Calculated properties

tetragonal Pd₉AgAl₂ (No. 123); r2SCAN meta-GGA; formation energy per atom -0.41 eV atom⁻¹
monoclinic C₈H₈CuN₆O₄ (No. 14); r2SCAN+rVV10; formation energy per atom -0.09 eV atom⁻¹
triclinic AgMoF₆ (No. 2); r2SCAN+U; formation energy per atom -2.31 eV atom⁻¹
monoclinic K₂Be₂F₇ (No. 12); r2SCAN meta-GGA; formation energy per atom -3.01 eV atom⁻¹